Relaxed structures from a DFT study of Cu on Si's site near the interface of pseudomorphic Si0.75Ge0.25 on Si(001)

They can include metastable forms and reference structures, such as a clean host or a free molecule. Learned potentials proposed many of the starting structures, and made any amorphous part.

A periodic cell (CuGe60Si419, charge -2, net moment 1 μB), relaxed in HSE06:
480
Lattice="12.174 12.174 0 -12.174 12.174 0 0 0 32.9198" pbc="T T T"
Si -0.611 1.856 0.691
Ge -1.831 5.475 0.714
Si 1.829 6.683 0.709
Si -6.706 7.927 0.704
Si 5.469 7.926 0.706
Ge -3.054 9.135 0.713
Ge 9.12 9.134 0.713
Ge 0.63 10.307 0.69
Si -7.906 11.567 0.713
Si 4.271 11.563 0.713
Si -4.26 12.774 0.686
Si 7.914 12.772 0.685
Si -0.61 14.029 0.691
Si -9.137 15.206 0.711
Si 3.038 15.205 0.709
Si -5.495 16.462 0.689
Si 6.678 16.462 0.687
Ge -1.831 17.647 0.713
Si 1.83 18.857 0.707
Ge 0.629 22.482 0.689
Ge 0.013 0.026 2.087
Si -1.204 3.633 2.106
Si 2.405 4.85 2.061
Si -6.069 6.11 2.053
Si 6.106 6.109 2.055
Si -2.424 7.31 2.122
Si 1.231 8.477 2.11
Si -7.321 9.74 2.084
Si 4.856 9.738 2.088
Si -3.704 10.98 2.087
Si 8.469 10.979 2.087
Ge 0.013 12.199 2.087
Si -8.515 13.39 2.08
Si 3.662 13.388 2.077
Ge -4.864 14.618 2.084
Ge 7.309 14.617 2.081
Si -1.204 15.806 2.107
Si 2.406 17.023 2.059
Si -2.423 19.482 2.12
Si 1.231 20.651 2.107
Ge 4.248 5.496 3.441
Si -4.266 6.711 3.437
Ge 4.248 17.67 3.44
Si -4.263 18.884 3.438
Si -3.011 3.03 3.476
Si 0.602 4.275 3.462
Si -0.593 7.893 3.479
Si -9.135 9.136 3.466
Si 3.04 9.134 3.468
Si -5.51 10.355 3.457
Si 6.669 10.352 3.463
Ge -1.869 11.568 3.499
Ge 10.304 11.568 3.498
Si -10.309 12.785 3.469
Si 1.87 12.781 3.464
Si -6.706 13.971 3.464
Si 5.469 13.968 3.462
Si -3.009 15.203 3.48
Si 0.605 16.449 3.461
Si -0.592 20.065 3.475
Si 3.61 7.319 4.846
Si -4.886 8.519 4.784
Si 7.293 8.515 4.792
Si -1.2 9.708 4.832
Si -9.707 10.975 4.826
Si 2.468 10.974 4.826
Si -6.086 12.176 4.84
Si 6.087 12.175 4.842
Si 3.609 19.494 4.843
Si -1.201 21.879 4.826
Ge 1.209 2.435 4.874
Ge -3.643 4.878 4.855
Si 0.005 6.077 4.86
Si -2.454 13.418 4.899
Si 9.718 13.419 4.895
Ge 1.216 14.604 4.867
Ge -7.305 15.799 4.883
Ge 4.869 15.797 4.881
Ge -3.641 17.053 4.858
Si 0.007 18.251 4.858
Si 1.822 6.68 6.231
Ge -6.697 7.885 6.209
Ge 5.48 7.882 6.212
Ge -3.05 9.084 6.197
Ge 0.623 10.365 6.229
Si -7.913 11.62 6.204
Si 4.262 11.613 6.205
Si -4.289 12.817 6.227
Si 7.886 12.816 6.225
Si 1.823 18.857 6.23
Ge -3.038 21.252 6.204
Ge 0.618 22.539 6.222
Si -0.644 1.824 6.274
Si 3.029 3.051 6.293
Si -1.793 5.463 6.254
Si -0.631 13.993 6.269
Si 3.031 15.22 6.292
Si -5.466 16.428 6.271
Si 6.707 16.423 6.271
Si -1.786 17.638 6.255
Si -0.003 0.024 7.643
Si -1.219 3.649 7.642
Si 2.429 4.878 7.633
Si -2.466 7.252 7.609
Si 1.21 8.495 7.59
Ge -7.292 9.79 7.606
Ge 4.878 9.784 7.609
Ge -3.634 10.978 7.62
Ge 8.539 10.977 7.616
Si -8.516 13.4 7.626
Si 3.656 13.395 7.627
Si -4.871 14.613 7.626
Si 7.301 14.609 7.629
Si -1.202 15.817 7.631
Si 2.43 17.051 7.628
Si -6.096 18.224 7.636
Si 6.078 18.224 7.629
Si -2.451 19.42 7.622
Si 1.21 20.674 7.59
Si 0.001 12.2 7.651
Si 0.607 4.265 9.003
Si 4.261 5.442 9.003
Si -4.274 6.646 8.978
Ge -0.639 7.919 8.989
Ge 3.011 9.124 9.019
Si 6.715 10.348 9.006
Si -5.464 10.362 9.012
Si -1.796 11.574 9.036
Si 10.376 11.575 9.03
Si -10.347 12.807 8.986
Si 1.836 12.796 9
Si -6.702 14.042 8.991
Si 5.475 14.018 8.992
Si -3.03 15.198 8.982
Si 9.123 15.201 9.003
Si 0.617 16.438 9.006
Si 4.261 17.616 8.995
Si -4.266 18.821 8.979
Ge -0.619 20.09 9.01
Ge 3.005 21.326 9.013
Si -3.67 17.002 10.331
Si 1.262 2.454 10.357
Si -3.693 4.842 10.359
Si 0.006 6.087 10.364
Ge 3.658 7.254 10.442
Ge -4.857 8.505 10.382
Ge 7.298 8.494 10.389
Si -1.217 9.759 10.419
Si -9.794 11.002 10.384
Si 2.376 10.975 10.383
Ge -6.057 12.212 10.386
Ge 6.11 12.185 10.391
Si -2.444 13.388 10.373
Si 9.732 13.385 10.377
Si 1.253 14.623 10.364
Si -7.308 15.823 10.404
Si 4.862 15.813 10.388
Si 0.029 18.248 10.392
Ge 3.662 19.444 10.415
Si -1.223 21.938 10.421
Ge -0.581 1.806 11.749
Ge -1.857 5.503 11.737
Si -5.454 16.449 11.732
Ge -1.857 17.686 11.736
Si 3.014 3.112 11.772
Si 1.772 6.643 11.779
Si 5.525 7.792 11.834
Si -6.674 7.881 11.805
Si -3.035 9.16 11.788
Si 9.134 9.153 11.782
Si 0.613 10.326 11.785
Ge 4.222 11.535 11.788
Ge -7.957 11.616 11.784
Si -4.224 12.813 11.802
Si 7.949 12.795 11.795
Ge -0.584 13.969 11.754
Si 3.044 15.217 11.767
Si 6.682 16.428 11.758
Si 1.812 18.846 11.799
Si 0.61 22.523 11.775
Si -2.474 7.335 13.146
Si 1.255 8.5 13.127
Si -4.864 14.646 13.125
Si 7.308 14.62 13.131
Si 1.253 20.706 13.128
Ge -1.227 3.659 13.195
Si 2.491 4.931 13.167
Ge 4.872 9.645 13.201
Ge -7.289 9.732 13.186
Si -3.643 10.975 13.156
Si 8.524 10.961 13.162
Si 0.01 12.125 13.166
Si 3.604 13.392 13.151
Si -8.561 13.474 13.157
Ge -1.224 15.835 13.182
Si 2.449 17.033 13.154
Si -6.107 18.14 13.197
Si 6.095 18.238 13.163
Si -2.471 19.513 13.155
Si 0.016 24.317 13.17
Si 0.673 4.28 14.472
Cu 4.255 5.493 14.485
Si -4.269 6.707 14.531
Ge -0.611 7.937 14.516
Si -1.821 11.555 14.524
Si 10.353 11.556 14.518
Si 1.827 12.723 14.528
Si -10.339 12.771 14.521
Ge 5.466 13.99 14.53
Si 9.074 15.244 14.538
Si -3.093 15.256 14.542
Si 0.648 16.428 14.527
Si 4.263 17.651 14.531
Si -4.283 18.856 14.489
Ge -0.607 20.126 14.507
Si 3.031 9.008 14.598
Si 6.724 10.333 14.556
Si -5.442 10.382 14.56
Ge -6.717 14.106 14.562
Si 3.027 21.291 14.556
Ge 1.254 2.461 15.909
Si -3.666 4.889 15.911
Ge 0.035 6.058 15.929
Si 3.649 7.15 15.929
Si -4.861 8.534 15.902
Si 7.293 8.485 15.898
Si -1.226 9.767 15.924
Si 2.439 10.899 15.891
Si -9.742 10.958 15.899
Si 6.083 12.135 15.923
Si -6.1 12.196 15.91
Ge -2.461 13.4 15.909
Ge 9.722 13.398 15.912
Ge 1.23 14.581 15.918
Si 4.87 15.85 15.922
Si -7.287 16.021 15.926
Si -3.667 17.076 15.911
Ge 0.022 18.249 15.931
Si 3.661 19.473 15.906
Si -1.234 21.944 15.926
Si -0.597 1.844 17.3
Si -1.844 5.467 17.287
Si 1.853 6.721 17.336
Si -6.689 7.926 17.265
Si 5.444 7.896 17.256
Si -3.043 9.132 17.279
Si 9.111 9.118 17.266
Si 0.61 10.353 17.279
Si 4.248 11.536 17.27
Si -7.92 11.575 17.268
Si -4.301 12.777 17.306
Si 7.879 12.764 17.302
Si -0.621 14.002 17.317
Si 3.075 15.222 17.302
Si -9.053 15.264 17.283
Si -5.463 16.442 17.303
Si 6.694 16.449 17.279
Si -1.85 17.639 17.291
Si 1.868 18.878 17.308
Si 0.606 22.539 17.272
Si 0.002 0.009 18.647
Si -6.088 6.1 18.639
Si 6.096 6.102 18.645
Si -2.435 7.304 18.641
Si -7.308 9.749 18.631
Si 4.875 9.721 18.638
Si 8.512 10.939 18.647
Si -3.662 10.952 18.647
Si -8.517 13.41 18.634
Si 3.662 13.375 18.637
Si 7.296 14.612 18.641
Si -2.436 19.48 18.641
Si 1.223 20.712 18.64
Si -1.225 3.655 18.658
Si 2.436 4.872 18.664
Si 1.201 8.534 18.665
Si -0.001 12.17 18.65
Si -4.86 14.619 18.66
Si -1.225 15.83 18.662
Si 2.447 17.042 18.66
Si 0.608 4.265 20.013
Si 4.27 5.485 20.009
Si -4.262 6.703 20.003
Si -0.621 7.92 20.017
Si -9.128 9.142 20.003
Si 3.043 9.135 20.005
Si -5.486 10.347 20.006
Si 6.687 10.345 20.011
Si -1.831 11.562 20.008
Si 10.345 11.562 19.998
Si -10.34 12.791 20.001
Si 1.83 12.784 20.003
Si -6.694 14.004 20.006
Si 5.478 13.997 20.007
Si -3.04 15.21 20.026
Si 9.123 15.214 20.008
Si 0.61 16.439 20.009
Si 4.269 17.658 20.013
Si -4.261 18.878 20.011
Si -0.606 20.09 19.996
Si 1.214 2.436 21.367
Si -3.656 4.872 21.363
Si -0.003 6.091 21.369
Si 3.652 7.308 21.367
Si -4.875 8.524 21.369
Si 7.305 8.525 21.374
Si -1.23 9.741 21.376
Si -9.738 10.966 21.366
Si 2.439 10.959 21.367
Si -6.087 12.178 21.366
Si 6.091 12.174 21.37
Si -2.429 13.386 21.377
Si 9.735 13.386 21.365
Si 1.22 14.609 21.365
Si -7.303 15.831 21.368
Si 4.872 15.826 21.367
Si -3.653 17.048 21.369
Si 0.001 18.267 21.365
Si 3.651 19.487 21.365
Si -1.217 21.914 21.362
Si -0.612 1.824 22.725
Si 3.042 3.048 22.725
Si -1.829 5.48 22.726
Si 1.826 6.7 22.727
Si -6.699 7.916 22.729
Si 5.476 7.915 22.729
Si -3.053 9.134 22.736
Si 9.132 9.134 22.729
Si 0.607 10.35 22.725
Si -7.912 11.57 22.727
Si 4.262 11.57 22.728
Si -4.261 12.78 22.73
Si 7.914 12.781 22.731
Si -0.603 13.997 22.731
Si 3.043 15.221 22.726
Si -5.478 16.436 22.729
Si 6.697 16.435 22.728
Si -1.825 17.654 22.726
Si 1.826 18.875 22.726
Si 0.609 22.524 22.723
Si -0.003 0.001 24.087
Si -1.22 3.652 24.085
Si 2.432 4.872 24.085
Si -6.089 6.088 24.087
Si 6.086 6.088 24.088
Si -2.439 7.304 24.088
Si 1.215 8.525 24.087
Si -7.306 9.743 24.087
Si 4.87 9.742 24.087
Si -3.657 10.959 24.096
Si 8.524 10.957 24.092
Si 0.003 12.173 24.092
Si -8.524 13.396 24.086
Si 3.652 13.395 24.087
Si -4.869 14.609 24.087
Si 7.307 14.609 24.089
Si -1.216 15.827 24.087
Si 2.434 17.047 24.085
Si -2.434 19.479 24.087
Si 1.215 20.7 24.087
Si -3.043 3.043 25.449
Si 0.607 4.264 25.446
Si 4.259 5.479 25.445
Si -4.262 6.695 25.449
Si -0.611 7.915 25.447
Si -9.132 9.135 25.446
Si 3.042 9.135 25.446
Si 6.695 10.348 25.449
Si -10.35 12.787 25.446
Si 1.828 12.786 25.45
Si -6.697 14.001 25.446
Si 5.479 14.001 25.447
Si -3.043 15.216 25.447
Si 0.609 16.438 25.448
Si 4.259 17.653 25.446
Si -4.26 18.869 25.447
Si -0.61 20.089 25.449
Si -5.483 10.349 25.453
Si -1.826 11.567 25.451
Si 10.349 11.568 25.452
Si 1.216 2.439 26.808
Si -3.656 4.867 26.809
Si -0.003 6.088 26.808
Si 3.65 7.306 26.802
Si -4.87 8.521 26.808
Si 7.306 8.521 26.807
Si -1.218 9.74 26.81
Si -9.74 10.961 26.806
Si 2.436 10.96 26.808
Si -6.092 12.176 26.81
Si 6.085 12.174 26.808
Si -2.435 13.394 26.812
Si 9.739 13.394 26.813
Si 1.218 14.613 26.809
Si -7.306 15.827 26.805
Si 4.869 15.826 26.806
Si -3.654 17.041 26.807
Si -0.002 18.262 26.81
Si 3.65 19.481 26.803
Si -1.217 21.914 26.81
Si -0.607 1.832 28.172
Si 3.045 3.047 28.167
Si -1.83 5.476 28.168
Si 1.826 6.699 28.165
Si -6.697 7.91 28.163
Si 5.478 7.91 28.161
Si -3.045 9.133 28.17
Si 9.13 9.132 28.169
Si 0.611 10.35 28.166
Si -7.917 11.569 28.171
Si 4.26 11.567 28.171
Si -4.266 12.783 28.168
Si 7.909 12.783 28.169
Si -0.607 14.005 28.172
Si 3.046 15.22 28.168
Si -5.482 16.432 28.168
Si 6.691 16.432 28.169
Si -1.829 17.648 28.168
Si 1.827 18.873 28.166
Si 0.611 22.524 28.167
Si 0.004 0.003 29.526
Si -1.218 3.655 29.537
Si 2.436 4.874 29.525
Si 6.078 6.084 29.525
Si -2.441 7.301 29.524
Si 1.221 8.525 29.527
Si -7.303 9.736 29.52
Si 4.873 9.734 29.52
Si -3.654 10.96 29.53
Si 8.521 10.96 29.53
Si 0.005 12.176 29.527
Si -8.523 13.397 29.532
Si 3.652 13.395 29.532
Si -4.876 14.606 29.531
Si 7.298 14.606 29.532
Si -1.218 15.828 29.537
Si 2.437 17.048 29.526
Si 6.078 18.258 29.526
Si -2.441 19.474 29.524
Si 1.221 20.7 29.527
Si 0.616 4.266 30.89
Si 4.255 5.48 30.897
Si -4.273 6.697 30.881
Si -0.61 7.909 30.875
Si -9.12 9.126 30.887
Si 3.054 9.125 30.887
Si 6.691 10.348 30.886
Si -5.484 10.35 30.886
Si -1.823 11.574 30.884
Si 10.351 11.574 30.884
Si -10.347 12.785 30.892
Si 1.828 12.783 30.892
Si -6.701 14.002 30.901
Si 5.474 14.001 30.901
Si -3.051 15.213 30.891
Si 9.124 15.214 30.891
Si 0.616 16.439 30.89
Si 4.255 17.654 30.896
Si -4.273 18.87 30.881
Si -0.61 20.082 30.875
Si -3.681 4.867 32.236
Si 0.019 6.099 32.244
Si -4.901 8.515 32.239
Si 7.274 8.514 32.24
Si -1.221 9.735 32.218
Si -9.7 10.962 32.237
Si 2.475 10.96 32.238
Si -3.681 17.04 32.236
Si 0.019 18.272 32.243
Si -1.221 21.909 32.217
Si 1.22 2.439 32.253
Si 3.649 7.304 32.266
Si -6.089 12.171 32.257
Si 6.087 12.17 32.255
Si -2.432 13.393 32.258
Si 9.742 13.393 32.257
Si 1.22 14.612 32.252
Si -7.319 15.828 32.263
Si 4.856 15.828 32.261
Si 3.649 19.478 32.264

A periodic cell (CuGe60Si419, charge -3), relaxed in HSE06:
480
Lattice="12.174 12.174 0 -12.174 12.174 0 0 0 32.9198" pbc="T T T"
Si -0.61 1.856 0.692
Ge -1.83 5.477 0.714
Si 1.83 6.684 0.709
Si -6.706 7.927 0.705
Si 5.469 7.926 0.707
Ge -3.054 9.136 0.714
Ge 9.12 9.135 0.714
Ge 0.63 10.307 0.691
Si -7.906 11.567 0.714
Si 4.271 11.564 0.714
Si -4.26 12.774 0.687
Si 7.914 12.773 0.685
Si -0.61 14.029 0.692
Si -9.137 15.206 0.712
Si 3.038 15.205 0.709
Si -5.495 16.462 0.69
Si 6.679 16.462 0.688
Ge -1.832 17.647 0.714
Si 1.83 18.857 0.707
Ge 0.63 22.483 0.69
Ge 0.013 0.027 2.089
Si -1.202 3.635 2.105
Si 2.407 4.85 2.063
Si -6.068 6.111 2.053
Si 6.105 6.11 2.056
Si -2.422 7.311 2.123
Si 1.232 8.478 2.111
Si -7.32 9.74 2.085
Si 4.856 9.738 2.089
Si -3.704 10.981 2.088
Si 8.469 10.98 2.088
Ge 0.013 12.2 2.089
Si -8.514 13.39 2.082
Si 3.661 13.388 2.078
Ge -4.864 14.618 2.085
Ge 7.31 14.618 2.082
Si -1.205 15.806 2.107
Si 2.406 17.023 2.06
Si -2.425 19.481 2.12
Si 1.231 20.652 2.108
Ge 4.249 5.497 3.444
Si -4.264 6.712 3.438
Ge 4.249 17.671 3.441
Si -4.264 18.885 3.441
Si -3.009 3.033 3.475
Si 0.604 4.276 3.464
Si -0.592 7.893 3.481
Si -9.135 9.137 3.468
Si 3.04 9.135 3.471
Si -5.508 10.356 3.46
Si 6.669 10.352 3.465
Ge -1.869 11.569 3.502
Ge 10.304 11.569 3.5
Si -10.309 12.786 3.472
Si 1.869 12.782 3.466
Si -6.706 13.972 3.467
Si 5.469 13.969 3.463
Si -3.01 15.205 3.482
Si 0.604 16.449 3.462
Si -0.593 20.065 3.475
Si 3.61 7.32 4.849
Si -4.884 8.52 4.787
Si 7.292 8.516 4.795
Si -1.199 9.708 4.835
Si -9.706 10.975 4.828
Si 2.467 10.975 4.827
Si -6.086 12.177 4.843
Si 6.087 12.177 4.843
Si 3.61 19.495 4.844
Si -1.203 21.877 4.826
Ge 1.211 2.436 4.878
Ge -3.64 4.88 4.857
Si 0.007 6.078 4.864
Si -2.455 13.419 4.901
Si 9.721 13.425 4.894
Ge 1.214 14.605 4.87
Ge -7.305 15.8 4.887
Ge 4.87 15.799 4.882
Ge -3.642 17.053 4.861
Si 0.005 18.251 4.859
Si 1.823 6.68 6.236
Ge -6.695 7.887 6.21
Ge 5.48 7.882 6.217
Ge -3.046 9.082 6.202
Ge 0.623 10.365 6.233
Si -7.913 11.622 6.207
Si 4.261 11.613 6.208
Si -4.29 12.819 6.231
Si 7.889 12.822 6.221
Si 1.822 18.856 6.229
Ge -3.039 21.253 6.207
Ge 0.616 22.537 6.221
Si -0.643 1.827 6.277
Si 3.029 3.053 6.299
Si -1.79 5.464 6.258
Si -0.634 13.996 6.273
Si 3.03 15.221 6.293
Si -5.467 16.43 6.277
Si 6.709 16.426 6.27
Si -1.788 17.639 6.258
Si -0.002 0.022 7.641
Si -1.213 3.652 7.649
Si 2.432 4.88 7.641
Si -2.459 7.251 7.616
Si 1.212 8.497 7.596
Ge -7.292 9.791 7.608
Ge 4.875 9.785 7.614
Ge -3.634 10.978 7.622
Ge 8.542 10.986 7.611
Si -8.514 13.402 7.631
Si 3.655 13.396 7.628
Si -4.873 14.614 7.632
Si 7.303 14.613 7.628
Si -1.209 15.82 7.637
Si 2.428 17.051 7.63
Si -6.098 18.225 7.644
Si 6.08 18.226 7.63
Si -2.456 19.419 7.627
Si 1.208 20.671 7.589
Si 0 12.202 7.653
Si 0.613 4.266 9.015
Si 4.261 5.444 9.016
Si -4.271 6.646 8.98
Ge -0.63 7.913 9.001
Ge 3.011 9.121 9.029
Si -5.463 10.363 9.015
Si 6.719 10.36 8.998
Si -1.796 11.576 9.039
Si 10.377 11.577 9.03
Si -10.348 12.802 8.985
Si 1.835 12.799 9.002
Si -6.702 14.047 9.001
Si 5.476 14.024 8.99
Si -3.038 15.206 8.993
Si 9.126 15.203 9.005
Si 0.614 16.441 9.008
Si 4.261 17.617 8.994
Si -4.269 18.823 8.989
Ge -0.621 20.09 9.012
Ge 3.004 21.322 9.011
Si 1.267 2.445 10.359
Si -3.686 4.844 10.363
Si 0.031 6.089 10.387
Ge -4.854 8.504 10.384
Ge 7.3 8.513 10.38
Si -1.214 9.76 10.421
Si -9.793 10.997 10.382
Si 2.376 10.979 10.385
Ge -6.057 12.211 10.39
Ge 6.11 12.194 10.388
Si -2.449 13.389 10.375
Si 9.734 13.386 10.379
Si 1.25 14.625 10.366
Si -7.309 15.825 10.42
Si 4.863 15.817 10.387
Si -3.694 17.002 10.353
Si 0.022 18.248 10.395
Ge 3.662 19.442 10.415
Si -1.223 21.939 10.423
Ge 3.662 7.256 10.458
Ge -1.846 5.5 11.741
Ge -1.867 17.69 11.739
Ge -0.579 1.806 11.751
Si 3.011 3.096 11.78
Si 1.801 6.618 11.821
Si 5.538 7.819 11.829
Si -6.672 7.876 11.805
Si -3.031 9.16 11.79
Si 9.133 9.156 11.782
Si 0.616 10.323 11.789
Ge 4.222 11.549 11.786
Ge -7.957 11.604 11.783
Si -4.227 12.821 11.808
Si 7.95 12.796 11.794
Ge -0.589 13.971 11.756
Si 3.042 15.225 11.766
Si 6.686 16.427 11.757
Si -5.482 16.48 11.774
Si 1.809 18.849 11.799
Si 0.611 22.524 11.775
Si -2.466 7.334 13.148
Si 1.27 8.503 13.135
Si 3.599 13.404 13.15
Si -4.884 14.647 13.134
Si 7.308 14.62 13.132
Si 1.253 20.708 13.129
Ge -1.221 3.656 13.203
Si 2.538 4.892 13.205
Si 6.016 6.022 13.224
Ge -7.285 9.723 13.188
Ge 4.866 9.665 13.199
Si -3.643 10.975 13.157
Si 8.523 10.964 13.162
Si 0.009 12.128 13.166
Si -8.552 13.455 13.16
Ge -1.233 15.838 13.184
Si 2.445 17.038 13.155
Si 6.098 18.233 13.164
Si -2.478 19.517 13.161
Si 0.017 24.315 13.171
Si 0.688 4.268 14.471
Cu 4.259 5.488 14.525
Si -4.259 6.691 14.53
Ge -0.6 7.934 14.516
Si -1.821 11.555 14.526
Si 10.353 11.556 14.517
Si -10.337 12.766 14.522
Si 1.816 12.757 14.529
Ge 5.464 13.993 14.529
Si 9.077 15.237 14.537
Si -3.106 15.258 14.543
Si 0.637 16.444 14.526
Si 4.263 17.651 14.53
Si -4.298 18.867 14.484
Ge -0.611 20.133 14.505
Si 3.023 9.072 14.613
Si -5.43 10.349 14.564
Si 6.722 10.339 14.554
Ge -6.709 14.042 14.584
Si 3.029 21.288 14.557
Ge 1.257 2.451 15.917
Si -3.654 4.88 15.911
Ge 0.061 6.056 15.926
Si 3.686 7.209 15.856
Si -4.852 8.51 15.903
Si 7.292 8.494 15.901
Si -1.222 9.766 15.922
Si 2.427 10.946 15.889
Si -9.74 10.953 15.901
Si -6.087 12.149 15.911
Si 6.081 12.139 15.924
Ge -2.467 13.402 15.908
Ge 9.721 13.394 15.915
Ge 1.221 14.604 15.919
Si 4.871 15.852 15.923
Si -7.334 15.961 15.866
Si -3.699 17.076 15.907
Ge 0.008 18.258 15.932
Si 3.658 19.47 15.908
Si -1.234 21.948 15.928
Si 5.431 7.922 17.247
Si -0.597 1.837 17.3
Si -1.826 5.467 17.28
Si 1.906 6.737 17.293
Si -6.688 7.917 17.265
Si -3.039 9.127 17.279
Si 9.11 9.123 17.265
Si 0.612 10.356 17.279
Si 4.245 11.546 17.273
Si -7.917 11.561 17.273
Si -4.303 12.77 17.308
Si 7.877 12.763 17.302
Si -0.626 14.005 17.316
Si -9.038 15.226 17.285
Si 3.073 15.228 17.302
Si -5.517 16.416 17.264
Si 6.7 16.448 17.277
Si -1.872 17.637 17.283
Si 1.861 18.877 17.306
Si 0.607 22.537 17.273
Si 2.452 4.871 18.628
Si -6.086 6.095 18.64
Si 6.081 6.096 18.607
Si -2.427 7.299 18.638
Si 1.212 8.521 18.646
Si -7.308 9.738 18.634
Si 4.88 9.732 18.641
Si -3.659 10.948 18.647
Si 8.511 10.941 18.649
Si -0.003 12.171 18.649
Si -8.526 13.388 18.646
Si 3.663 13.382 18.638
Si -4.868 14.626 18.647
Si 7.298 14.612 18.641
Si -2.444 19.479 18.637
Si 1.22 20.709 18.64
Si 0.002 0.005 18.651
Si -1.219 3.654 18.654
Si -1.234 15.833 18.659
Si 2.444 17.045 18.661
Si 0.625 4.269 19.993
Si 4.269 5.483 19.992
Si -4.257 6.701 20
Si -0.61 7.921 20.008
Si -9.13 9.136 20.005
Si 3.044 9.137 19.997
Si -5.485 10.343 20.006
Si 6.686 10.353 20.015
Si -1.83 11.56 20.009
Si 10.344 11.56 19.999
Si -10.342 12.776 20.011
Si 1.829 12.785 20.001
Si -6.694 13.998 20.001
Si 5.479 14 20.008
Si -3.049 15.205 20.021
Si 9.127 15.215 20.005
Si 0.604 16.439 20.006
Si 4.269 17.657 20.014
Si -4.28 18.871 19.989
Si -0.612 20.086 19.993
Si 1.218 2.438 21.357
Si -3.654 4.871 21.362
Si 0.003 6.088 21.359
Si 3.653 7.305 21.355
Si -4.873 8.521 21.367
Si 7.3 8.519 21.363
Si -1.226 9.737 21.372
Si -9.742 10.955 21.374
Si 2.439 10.957 21.363
Si -6.087 12.176 21.363
Si 6.094 12.179 21.374
Si -2.431 13.385 21.375
Si 9.737 13.387 21.364
Si 1.217 14.61 21.363
Si -7.304 15.83 21.356
Si 4.872 15.826 21.369
Si -3.659 17.049 21.358
Si -0.002 18.266 21.363
Si 3.65 19.483 21.368
Si -1.22 21.91 21.361
Si -0.607 1.827 22.719
Si 3.044 3.048 22.718
Si -1.823 5.479 22.72
Si 1.828 6.699 22.72
Si -6.697 7.914 22.729
Si 5.474 7.913 22.722
Si -3.05 9.133 22.733
Si 9.126 9.128 22.723
Si 0.609 10.35 22.723
Si -7.912 11.567 22.726
Si 4.261 11.57 22.726
Si -4.262 12.778 22.729
Si 7.917 12.786 22.733
Si -0.605 13.996 22.73
Si 3.042 15.22 22.725
Si -5.481 16.434 22.722
Si 6.699 16.436 22.728
Si -1.832 17.653 22.72
Si 1.823 18.872 22.726
Si 0.604 22.517 22.728
Si -0.002 0.001 24.083
Si -1.218 3.652 24.082
Si 2.433 4.872 24.08
Si -6.088 6.087 24.087
Si 6.085 6.087 24.082
Si -2.436 7.302 24.084
Si 1.217 8.523 24.083
Si -7.305 9.742 24.087
Si 4.87 9.74 24.083
Si -3.656 10.957 24.095
Si 8.523 10.955 24.088
Si 0.003 12.172 24.09
Si -8.524 13.396 24.081
Si 3.652 13.394 24.086
Si -4.87 14.609 24.083
Si 7.309 14.611 24.09
Si -1.219 15.827 24.083
Si 2.432 17.045 24.085
Si -2.436 19.477 24.084
Si 1.212 20.695 24.09
Si -3.041 3.045 25.449
Si 0.609 4.264 25.443
Si 4.259 5.478 25.442
Si -4.26 6.694 25.447
Si -0.609 7.914 25.445
Si -9.132 9.133 25.445
Si 3.043 9.133 25.443
Si 6.694 10.347 25.446
Si 10.348 11.567 25.448
Si -10.349 12.786 25.443
Si 1.827 12.785 25.449
Si -6.697 14 25.443
Si 5.479 14.001 25.445
Si -3.045 15.215 25.445
Si 0.606 16.437 25.446
Si 4.259 17.652 25.446
Si -4.262 18.867 25.444
Si -0.613 20.085 25.45
Si -5.482 10.348 25.452
Si -1.826 11.566 25.45
Si 1.216 2.439 26.805
Si -3.654 4.868 26.809
Si -0.002 6.088 26.806
Si 3.651 7.306 26.8
Si -4.868 8.52 26.807
Si 7.306 8.52 26.804
Si -1.217 9.739 26.808
Si -9.74 10.961 26.804
Si 2.437 10.959 26.806
Si -6.092 12.176 26.808
Si 6.085 12.173 26.806
Si -2.435 13.393 26.811
Si 9.74 13.393 26.811
Si 1.217 14.612 26.808
Si -7.306 15.826 26.802
Si 4.869 15.826 26.805
Si -3.656 17.04 26.806
Si -0.003 18.26 26.81
Si 3.65 19.48 26.803
Si -1.218 21.914 26.808
Si -0.607 1.831 28.17
Si 3.045 3.046 28.165
Si -1.828 5.476 28.168
Si 1.827 6.699 28.164
Si -6.696 7.91 28.162
Si 5.478 7.909 28.16
Si -3.044 9.133 28.169
Si 9.129 9.132 28.168
Si 0.612 10.35 28.165
Si -7.917 11.568 28.169
Si 4.26 11.566 28.169
Si -4.266 12.783 28.167
Si 7.909 12.783 28.167
Si -0.608 14.004 28.171
Si 3.045 15.22 28.167
Si -5.483 16.431 28.167
Si 6.692 16.432 28.169
Si -1.831 17.647 28.168
Si 1.826 18.872 28.166
Si 0.61 22.524 28.165
Si 0.005 0.003 29.526
Si -1.218 3.654 29.536
Si 2.437 4.874 29.524
Si 6.078 6.083 29.524
Si -2.44 7.302 29.524
Si 1.222 8.525 29.526
Si -7.302 9.736 29.519
Si 4.873 9.734 29.52
Si -3.654 10.96 29.53
Si 8.52 10.96 29.529
Si 0.005 12.176 29.526
Si -8.523 13.397 29.531
Si 3.652 13.395 29.531
Si -4.877 14.606 29.53
Si 7.298 14.605 29.531
Si -1.219 15.827 29.537
Si 2.436 17.047 29.526
Si 6.078 18.258 29.526
Si -2.442 19.474 29.523
Si 1.221 20.699 29.526
Si 0.617 4.266 30.889
Si 4.255 5.48 30.896
Si -4.272 6.697 30.881
Si -0.609 7.909 30.875
Si -9.12 9.126 30.886
Si 3.055 9.125 30.887
Si -5.484 10.35 30.886
Si 6.691 10.348 30.886
Si -1.823 11.574 30.884
Si 10.351 11.574 30.883
Si -10.347 12.785 30.892
Si 1.828 12.783 30.892
Si -6.701 14.002 30.9
Si 5.474 14.001 30.9
Si -3.052 15.212 30.891
Si 9.124 15.214 30.891
Si 0.616 16.439 30.89
Si 4.255 17.654 30.896
Si -4.273 18.87 30.881
Si -0.611 20.082 30.875
Si -3.68 4.867 32.236
Si 0.021 6.099 32.243
Si -4.9 8.515 32.24
Si 7.273 8.514 32.24
Si -1.22 9.736 32.218
Si -9.7 10.962 32.237
Si 2.475 10.96 32.238
Si -3.682 17.039 32.235
Si 0.019 18.272 32.243
Si -1.221 21.909 32.218
Si 1.22 2.439 32.253
Si 3.65 7.304 32.266
Si -6.089 12.171 32.257
Si 6.086 12.17 32.256
Si -2.432 13.392 32.258
Si 9.743 13.393 32.258
Si 1.22 14.612 32.253
Si -7.319 15.828 32.263
Si 4.856 15.828 32.262
Si 3.649 19.479 32.264
